Computed values

Task: estimate the harmonic transition-state theory on optB88-vdW//rev-vdW-DF2 result for the formation of adsorbed 1,3-cyclohexadiene and O* from cyclo[CH(O)CHCH2CH2CHCH]* on Ir(100) (chd: 1,3-cyclohexadiene) (remark: the same calculation in rev-vdW-DF2 missed its lab check on barriers).
Answer: log10 of the forward rate constant in s⁻¹ (200 °C) 4.3, log10 of the forward rate constant in s⁻¹ (300 °C) 5.9, log10 of the forward rate constant in s⁻¹ (400 °C) 7.0 and log10 of the backward rate constant in s⁻¹ (300 °C, per site at unit coverages) 0.9

Task: estimate the PBE0-D3(BJ)//ωB97X-D3(BJ) result for the gas-phase dissociative ionization e⁻ + SbCl2(NMe2) → SbCl2 + NMe2⁺ (rearranged) + 2 e⁻ (remark: not checked against measurements).
Answer: thermochemical threshold energy at 0 K 8.18 eV

Task: estimate the r2SCAN meta-GGA result for an O atom (bonded to 2 In and 1 Ga; 2.82 Å from the defect) at interstitial H (charge -1; as a hydroxyl; nearest metals Ga at 2.3 Å, In at 2.8 Å, In at 2.8 Å, In at 2.9 Å and Ga at 2.9 Å) in amorphous InGaZnO_x (In/Ga/Zn molar ratio 2/3/1) (remark: such values missed their lab check; a learned potential made the glass; metals trap two of the electrons, and in HSE06 such forms are almost never as stable as charge +1; includes a lasting rearrangement of the glass).
Answer: quadrupole coupling C_Q of ¹⁷O 4.13 MHz and field-gradient asymmetry η 0.66

Task: estimate the transition-state theory with Eckart tunneling on r2SCAN-D4//ωB97X-D3(BJ) result for the metathesis reaction SiHBr3 + SiH4 → SiH2Br2 + SiH3Br in the gas phase (remark: not checked against measurements).
Answer: log10 of the rate constant in cm³ molecule⁻¹ s⁻¹ (100 °C, high-pressure limit) -37.5, log10 of the rate constant in cm³ molecule⁻¹ s⁻¹ (200 °C, high-pressure limit) -32.3, log10 of the rate constant in cm³ molecule⁻¹ s⁻¹ (300 °C, high-pressure limit) -28.9 and log10 of the rate constant in cm³ molecule⁻¹ s⁻¹ (400 °C, high-pressure limit) -26.4

Q: What does r2SCAN meta-GGA give for vacancy-mediated migration of Sn in hexagonal VN (vanadium nitride) (P-6m2) (N-site substitutional–vacancy pair, vacancy also on the N site) (remark: a structure wasn't relaxed in its final electronic state)?
A: The Bader charge of Sn (in the lowest state) is -0.38 e, the magnetic moment of Sn (in the lowest state) is 0 μB, the relaxation volume (in the lowest state) is 21.0 Å³, the shortest Sn-V distance (in the lowest state) is 2.30 Å and the shortest Sn-N distance (in the lowest state) is 2.79 Å.

Task: estimate the RPBE//r2SCAN+rVV10 result for the reaction Co* + 2 Cl* + 2 Hhfac(g) → Co(hfac)2(g) + 2 HCl(g) at the added Co atom (originally bonded to 4 Cl) on CoCl2(10-14) + 1 CoCl2 unit (periodic surface cell, 1.49 nm² in area) (remark: r2SCAN+rVV10 missed its lab check on which materials etch; another spin state is close in energy; its electronic state is in doubt).
Answer: overall reaction energy per atom removed 0.04 eV

Task: estimate the PW6B95-D3(BJ)//ωB97X-D3(BJ) result for the metathesis reaction MoBr4 + SiH2Cl2 → MoHBr3 + SiHBrCl2 in the gas phase (remark: not checked against measurements; part of the path wasn't followed, so the barrier may be higher).
Answer: transition-state enthalpy at 298 K (relative to the separated reactants, triplet path) 82.6 kJ/mol

Task: estimate the r2SCAN+rVV10 result for (001)-oriented polar orthorhombic ZrO2 (space group Pca2_1) between short-circuited (110)-oriented molybdenum electrodes (8 cation planes thick, bcc Mo strained to fit the film, abrupt single-domain model, polarization counted from cubic fluorite, with 1/2 O added and 1/2 H added for each outermost cation at its top interface) (remark: not checked against measurements; such voltages were far off in lab checks, mostly with the wrong sign).
Answer: built-in voltage (top electron barrier minus bottom, at zero displacement field) -0.11 V

Task: estimate the harmonic transition-state theory on RPBE//rev-vdW-DF2 result for the reaction SiH2I2* → SiH2I* + I* on Si-terminated CoSi2(111) precovered with 2.7 Me-amd per nm² (1.49 nm² cell, Me-amd: N,N'-dimethylacetamidinate) (remark: the layer rearranges into a lower form than its reference; an adsorbed state may be short-lived; the layer has a lower arrangement that the search missed; the barrier may be too low, as DFT didn't follow the whole path).
Answer: log10 of the backward rate constant in s⁻¹ (300 °C, per site at unit coverages) -1.8

Task: estimate the PBEsol ΔSCF on r2SCAN+rVV10 geometries result for a C atom (in C12H29O4Zr; bonded to H, O and 2 C; C-O 1.40 Å, C-C 1.52 Å; one of 3 alike) of reacted Zr(OiPr)4 (turned into C12H29O4Zr (with H from the slab, on O)) on α-cristobalite SiO2(101) with 4.9 Q³ silanols/nm² (adsorbate coverage of 0.61 per nm²) (remark: not checked against measurements; other products may be lower).
Answer: core-level C 1s binding-energy shift (relative to C bonded to H, O and 2 C in gaseous Zr(OiPr)4) -0.36 eV

Q: What does TASK give for interstitial H in the near-interface region of the Al2SiO5/GaN(0001) system (a-Al2SiO5/GaN(000-1) (N face) interface 2, 2.8 Å into the a-Al2SiO5, 1 O bonded at q = +1, 1 Al bonded at q = -1) (remark: one site in one model; its depth differs with its charge; the same calculation in HSE06 missed its lab check)?
A: The transition level above valence band of GaN (+1/-1) is 2.36 eV.

Task: estimate the HSE06-D3(BJ)//r2SCAN+rVV10 result for the reaction AlCl3(g) → AlCl2* + Cl* (dissociative adsorption) at the two atoms of one dimer (bare Si and bare Si) on 3C-SiC(001)-2×1 with the rest of the surface covered by H (slab model with a 1.52 nm² lateral cell) (remark: r2SCAN+rVV10 missed its lab check on barriers; a higher saddle may lie on the way; the saddle covers only a later part of the step; the saddle covers only part of the step).
Answer: reverse barrier 0.15 eV

Task: estimate the harmonic transition-state theory on RPBE//rev-vdW-DF2 result for the reaction Al(N(CH3)2)2(acac)* → Al(N(CH3)2)(acac)* + N(CH3)2* on Al/Cu-terminated θ-CuAl2(101) (acac: acetylacetonate).
Answer: log10 of the forward rate constant in s⁻¹ (200 °C) 12.7, log10 of the forward rate constant in s⁻¹ (300 °C) 12.8, log10 of the forward rate constant in s⁻¹ (400 °C) 12.8, log10 of the backward rate constant in s⁻¹ (300 °C, per site at unit coverages) 12.5 and log10 of the reaction probability per collision from the gas (300 °C) -6.3

Q: What does r2SCAN meta-GGA give for an In atom (with a share of the trapped electrons; neighbours O at 2.09, 2.19 and 2.26 Å; nearest metal Ga at 2.71 Å; 2.02 Å from the defect) at an O vacancy holding one H (charge -1; as H on metal; the missing O was bonded to 4 In; nearest metals In at 2.0 Å, In at 2.5 Å, In at 2.5 Å, Ga at 2.7 Å and In at 3.2 Å) in amorphous In-Ga-Zn oxide (In:Ga:Zn = 10:1:1) (remark: a learned potential made the glass; it may ionize in a larger cell; metals trap two of the electrons, and in HSE06 such forms are almost never as stable as charge +1; includes a lasting rearrangement of the glass)?
A: The gain of s electrons in the atom's sphere (relative to the same atom without the defect) is 0.18.

Task: estimate the r2SCAN meta-GGA result for an O atom (bonded to 4 Zn; 3.23 Å from the defect) at interstitial H (charge +1; as a hydroxyl; nearest metals Zn at 2.4 Å, Zn at 2.4 Å, Zn at 2.5 Å, Zn at 2.5 Å and In at 3.0 Å) in non-crystalline In-Zn oxide of metal composition In:Zn = 1:3 (remark: not checked against measurements; a learned potential made the glass; includes a lasting rearrangement of the glass; without the cell's charged background, about 0.2 eV higher per unit of positive charge; with the core hole its sign may differ).
Answer: initial-state O 1s binding-energy shift (relative to its element's mean in the defect-free film) -0.31 eV and initial-state O 1s binding-energy shift (relative to the same atom without the defect) 0.07 eV

Task: estimate the LAK on r2SCAN geometries result for Be-substituted InAlP2 (P-4m2, 12.5% of the In sublattice, dopant concentration 1.4×10²¹ cm⁻³) (chemically ordered alloy, periodic neutral impurities, r2SCAN lattice of the undoped host, spin-orbit coupling neglected) (remark: the same calculation in HSE06 missed its lab check).
Answer: calculated change in the band gap on doping (between the host-like band edges) 0.016 eV

Task: estimate the r2SCAN+rVV10 result for H2O2 on an otherwise clean Pt(111) surface (molecular adsorption, coverage 0.94 nm⁻²) (remark: at best metastable, as a reacted form is lower in r2SCAN+rVV10).
Answer: deformation energy of the surface 0.02 eV, deformation energy of the adsorbate 0.02 eV, interaction energy of the deformed adsorbate and surface -0.67 eV, nonlocal dispersion term of the adsorption energy -0.21 eV, zero-point energy change on adsorption 0.02 eV and highest harmonic wavenumber of the adsorbate 3621 cm-1

Task: estimate the r2SCAN+rVV10 result for a C atom (bonded to 3 H and C; one of 3 alike) of intact adsorbed (3-aminopropyl)triethoxysilane on H_fcc/Ru(0001) at θ_H = 1 (adsorbate coverage of 0.63 per nm²) (remark: at best metastable, as a reacted form is lower).
Answer: bond length C-H 1.09 Å, bond length C-C 1.51 Å and height above the adsorbate-free surface's top heavy atom 4.1 Å

Task: estimate the r2SCAN meta-GGA result for the (N_O–Sr_Hf) defect complex in baddeleyite-type HfO2 (charge -1, on the O site with 3 Hf at 2.04 to 2.14 Å, atom: Sr with 6 O at 2.27 to 2.64 Å and 1 N at 2.68 Å, part of the defect).
Answer: Bader charge of Sr (ground state) 1.60 e

Task: estimate the HSE06 hybrid DFT result for the Si dangling bond backed by Si_2O, with added NH2, in the interface region of HfO2 on a Si(001) substrate (0.6 Å inside the Si from interface 2, where its bottom (001) surface meets HfO2) (remark: one site in one model; the passivant also bonds to other atoms; its depth differs with its charge).
Answer: net spin moment (charge state 0) 0.00 μB

Task: estimate the HSE06 hybrid DFT result for the (Ga_Zr–Nb_Zr) defect complex in monoclinic O2Zr (P21/c) (charge -1, spin 1/2, about C1 symmetry, nucleus: O with 3 Zr at 2.15 to 2.27 Å and 1 Nb at 2.25 Å, 2.25 Å from the atom with the most spin).
Answer: isotropic ¹⁷O hyperfine coupling a 0.96 MHz, axial ¹⁷O hyperfine coupling b (A∥ = a + 2b) -2.48 MHz, quadrupole coupling eQVzz/h of ¹⁷O 0.75 MHz, field-gradient asymmetry η 0.69, net spin on the atom (in its Voronoi cell) 0.020 electrons and net p spin on the atom (in its PAW sphere) 0.003 electrons

Task: estimate the r2SCAN meta-GGA result for an In atom (bonded to 6 O; 3.28 Å from the defect) at an O vacancy holding two H (charge 0; as two H on metals; the missing O was bonded to 1 In and 2 Ga; nearest metals Ga at 2.0 Å, Ga at 2.2 Å, In at 2.7 Å, In at 3.4 Å and In at 3.6 Å) in amorphous InGaZnO_x (In/Ga/Zn molar ratio 3/1/1) (remark: not checked against measurements; a learned potential made the glass; with the core hole its sign may differ).
Answer: initial-state In 1s binding-energy shift (relative to its element's mean in the defect-free film) -0.16 eV and initial-state In 1s binding-energy shift (relative to the same atom without the defect) 0.30 eV

Task: estimate the optB88-vdW//rev-vdW-DF2 result for the reaction Ti(N(CH3)2)2Cl2* → Ti(N(CH3)2)2Cl* + Cl* on Al-terminated γ-TiAl(110) precovered with 7.3 CH3 per nm² (slab area 1.37 × 10⁻¹⁴ cm² per cell) (remark: the same calculation in rev-vdW-DF2 missed its lab check on clean surfaces' barriers; the barrier may be far too high, as the path may not begin at the reactant's lowest pose; the surface itself rearranges; counts from the reactant's rearranged layer; any barrier to entering the layer is left out).
Answer: energy of the transition state relative to the gas-phase reactant 0.16 eV

Task: estimate the RPBE//rev-vdW-DF2 result for the reaction SiH3CH3* → CH3* + SiH3* on Co/Si-terminated CoSi(100) precovered with 20.5 Co per nm² (1.17 nm² cell) (remark: a pose with a barely broken bond is lower; an adsorbed state may be short-lived; it may split as it lands; the path may rise further; only an estimate, as no saddle converged; further bonds break past the saddle).
Answer: activation barrier from the adsorbed reactant 0.35 eV

Task: estimate the rev-vdW-DF2 on r2SCAN+rVV10 geometries result for one H2 molecule in amorphous Hf2Si2O5N2 (at one cell's bottleneck, centred 1.77 Å from the nearest atom of the undisturbed glass, closest contact H to O 1.83 Å) (remark: not checked against measurements; a learned potential made the glass; bonds of the glass change; what the saddle joins is unconfirmed; the barrier is only a lower bound for its path).
Answer: barrier to permeation (highest point of the easiest path through the glass, relative to the free gas) 1.56 eV and barrier to diffusion (highest point of the easiest path through the glass, relative to the lowest site) 1.49 eV

Task: estimate the rev-vdW-DF2 result for gaseous Nd(ptac)3(bipy) (from the P-1 structure with 2 formula units per primitive unit cell).
Answer: dipole moment 14.01 D, mean Nd-O bond length 2.411 Å and mean Nd-N bond length 2.647 Å

Task: estimate the DFT-LDA result for Al-doped tetragonal (P42/nmc) Hf0.75Zr0.25O2 with Al on 12.5% of cation sites and compensating vacancies on 3.12% of O sites (fully relaxed Hf21Zr7Al4O62 supercell, one special quasi-random structure) (remark: the same calculation in r2SCAN+rVV10 missed its lab check; the tetragonal cell is distorted, and is tetragonal only on average).
Answer: energy relative to the polar Pca21 phase -48.8 meV per formula unit

Task: estimate the RPBE//r2SCAN+rVV10 result for the reaction O-H* + Ni(acac)2 → O-Ni(acac)* + Hacac (first ligand exchange) on OH-terminated α-Al2O3(0001) with a bridging-OH coverage of 15.3 per nm² (slab model with a 1.37 nm² lateral cell) (remark: not checked against measurements).
Answer: reaction energy (from the separated reactants to the separated products) 1.46 eV, reaction energy (from the separated reactants to the separated products, at the best site found) 1.36 eV, reaction energy (from the separated reactants to the adsorbed products, before desorption) 1.80 eV and desorption energy of the gaseous product -0.34 eV

Task: estimate the r2SCAN+rVV10//rev-vdW-DF2 result for the reaction AlCl* → Al* + Cl* on Al/Rh-terminated RhAl(110) precovered with 5.9 Cl per nm² (slab area 1.01 × 10⁻¹⁴ cm² per cell) (remark: the same calculation in rev-vdW-DF2 missed its lab check on clean surfaces' barriers; only an estimate, as no saddle converged).
Answer: energy of the transition state less that on the clean surface, both relative to the gas 1.29 eV

Q: What does r2SCAN on HSE06 geometries give for the (Mg_In–F_i) defect complex in c-In2O3 (net charge -1, electron spin 1/2, host In site with 6 bonds to O averaging 2.18 Å, symmetry close to C1) (remark: a lower, rearranged state exists)?
A: The net spin on all the F atoms is 0.06 electrons, the net spin on all the In atoms is -0.01 electrons, the net spin on all the Mg atoms is -0.01 electrons and the net spin on all the O atoms is 0.96 electrons.

Task: estimate the PBEsol + Landauer transport result for Mg at the Σ19 (331)[1-10] symmetric tilt grain boundary in fcc Cu (solute in place of Cu, solute density per area 0.9 nm⁻²) (remark: the same calculation in r2SCAN missed its lab check on pure metals' clean boundaries; may not be converged).
Answer: specific resistance added to the clean boundary's -0.002 fΩ m², specific resistance 0.249 fΩ m², mean electron reflection probability 22.4 % and Landauer conductance per area 0.8981 ×10¹⁵ S/m²

Q: What does HSE06 hybrid DFT give for the (Zn_Si–Co_i) defect complex in c-Si (most stable geometry for each charge state) (remark: the spin is unsure)?
A: The transition level above the valence band top at a hydrostatic volume change of -1.5% (0/-1) is 0.378 eV, the transition level above the valence band top at a hydrostatic volume change of +1.5% (0/-1) is 0.389 eV, the transition level above the valence band top at -2% biaxial strain in the (001) plane in the most favourable orientation (0/-1) is 0.367 eV, the transition level above the valence band top at +2% biaxial strain in the (001) plane in the most favourable orientation (0/-1) is 0.295 eV, the transition level above the valence band top at -1% strain under uniaxial stress along [110] in the most favourable orientation (0/-1) is 0.362 eV and the transition level above the valence band top at +1% strain under uniaxial stress along [110] in the most favourable orientation (0/-1) is 0.366 eV.